Pb3Zn4Te7 [Cm]
functional: PBE0
cell volume per atom: 35.5 Å3/atom

Sc4PtNi2Ga [R-3m]
functional: vdW-DF-cx
cell volume per atom: 16.7 Å3/atom